Q: What does r²SCAN give for gittinsite (ZrCaSi₂O₇)?
A: The shear modulus is 66 GPa and the elastic modulus (E) is 172 GPa.

Q: What does r²SCAN give for ZnTi₃N (space group Cmcm)?
A: The shear modulus is 106 GPa and the elastic modulus (E) is 262 GPa.

Task: estimate the r²SCAN result for Ca6Zn2N (space group Fm-3m).
Answer: shear modulus 16 GPa and elastic modulus (E) 42 GPa

Task: estimate the r²SCAN result for Mg₇HfB₆O₁₈ (space group R3̄).
Answer: shear modulus 48 GPa and elastic modulus (E) 128 GPa

Task: estimate the r²SCAN result for KMgCl₃ (potassium magnesium chloride) (space group Pnma).
Answer: shear modulus 18 GPa and elastic modulus (E) 45 GPa

Q: What does r2SCAN+U give for VAgTeO₅ (space group P2₁/c)?
A: The shear modulus is 19 GPa and the elastic modulus (E) is 49 GPa.

Q: What does r²SCAN give for Ga₂Cu₃Sc (space group P6/mmm)?
A: The shear modulus is 53 GPa and the elastic modulus (E) is 138 GPa.

Q: What does r2SCAN+U give for V₄Y₃GdO₁₆ (space group C222)?
A: The shear modulus is 52 GPa and the elastic modulus (E) is 138 GPa.

Task: estimate the r²SCAN result for rutile tungsten dioxide.
Answer: shear modulus 162 GPa and elastic modulus (E) 416 GPa

Task: estimate the r²SCAN result for CoNi₅S₈ (space group F4̄3m).
Answer: shear modulus 49 GPa and elastic modulus (E) 125 GPa

Q: What does r²SCAN give for fluorite-type SrCl2 (space group Fm-3m)?
A: The shear modulus is 15 GPa and the elastic modulus (E) is 40 GPa.
When it is measured, the shear modulus is 14.34 GPa (fluorite, single crystal, 300 K, isotropic Hill average from single-crystal elastic constants, ultrasonic pulse).

Q: What does r²SCAN give for KHCO₂ (potassium formate) (space group Cmcm)?
A: The shear modulus is 11 GPa and the elastic modulus (E) is 29 GPa.

Task: estimate the r²SCAN result for CoFeB₂ (space group Pmn2₁).
Answer: shear modulus 146 GPa and elastic modulus (E) 370 GPa

Q: What does r²SCAN give for Al₄ThC₄ (space group I4/m)?
A: The shear modulus is 113 GPa and the elastic modulus (E) is 279 GPa.

Task: estimate the r2SCAN+rVV10 result for Cu₂BaTe₂ (space group Pnma).
Answer: shear modulus 25 GPa and elastic modulus (E) 66 GPa

Q: What does r²SCAN give for GeSi₂S₆ (space group C2/c)?
A: The shear modulus is 20 GPa and the elastic modulus (E) is 49 GPa.

Task: estimate the r²SCAN result for GaFe₈ (space group R3̄).
Answer: shear modulus 77 GPa and elastic modulus (E) 199 GPa

Task: estimate the r²SCAN result for AgK₅I₄ (space group I4/m).
Answer: shear modulus 6 GPa and elastic modulus (E) 16 GPa

Task: estimate the r²SCAN result for LaMn2Si2 (space group I4/mmm).
Answer: shear modulus 68 GPa and elastic modulus (E) 161 GPa

Task: estimate the r²SCAN result for CaAl₂S₄ (calcium thioaluminate) (space group Fddd).
Answer: shear modulus 27 GPa and elastic modulus (E) 68 GPa

Task: estimate the r2SCAN+rVV10 result for Bi₂Po₃ (space group R3̄m).
Answer: shear modulus 19 GPa and elastic modulus (E) 49 GPa

Task: estimate the r²SCAN result for Sn₂Al₆Fe (space group P6̄2m).
Answer: shear modulus 40 GPa and elastic modulus (E) 101 GPa

Q: What does r2SCAN+rVV10 give for Ba₂S₃ (space group I4₁md)?
A: The shear modulus is 18 GPa and the elastic modulus (E) is 46 GPa.

Q: What does r2SCAN+U give for CrCaF₆ (space group R3̄)?
A: The shear modulus is 16 GPa and the elastic modulus (E) is 33 GPa.

Q: What does r²SCAN give for InCo₂Zr₂ (space group P4/mbm)?
A: The shear modulus is 61 GPa and the elastic modulus (E) is 157 GPa.

Q: What does r²SCAN give for Cu₄LaSi₃ (space group P4/mmm)?
A: The shear modulus is 59 GPa and the elastic modulus (E) is 152 GPa.

Task: estimate the r2SCAN+rVV10 result for TeCl (space group C2/m).
Answer: shear modulus 12 GPa and elastic modulus (E) 30 GPa

Q: What does r²SCAN give for α-LiSiON?
A: The shear modulus is 90 GPa and the elastic modulus (E) is 213 GPa.

Task: estimate the r²SCAN result for BeCaPH (space group P3m1).
Answer: shear modulus 62 GPa and elastic modulus (E) 145 GPa

Task: estimate the r2SCAN+rVV10 result for Ca₃BO₃As (space group P6₃/mmc).
Answer: shear modulus 50 GPa and elastic modulus (E) 122 GPa

Task: estimate the r²SCAN result for double perovskite ReLa₂LiO₆.
Answer: shear modulus 51 GPa and elastic modulus (E) 132 GPa

Task: estimate the r²SCAN result for SnP₂Se₆ (space group R3).
Answer: shear modulus 11 GPa and elastic modulus (E) 26 GPa